Crystal & Method & Remark & 200 °C forward rate constant, log10(k/s⁻¹) & 300 °C forward rate constant, log10(k/s⁻¹) & 400 °C forward rate constant, log10(k/s⁻¹) & lg(k_rev/s⁻¹) at 300 °C, site-normalised, unit coverages \\
\hline
surface reaction CH3CH2CH2CH_ads → CH3CH2CH2C_ads + H_ads on single-crystal Ru(10-11) & harmonic transition-state theory on RPBE//rev-vdW-DF2 & - & 10.3 & 10.8 & 11.2 & 3.8 \\
F–P bond scission of PF* to F* + P* over Mo(110) & harmonic transition-state theory on optB88-vdW//rev-vdW-DF2 & the same calculation in rev-vdW-DF2 missed its lab check on barriers & 7.5 & 8.4 & 9.0 & -1.5 \\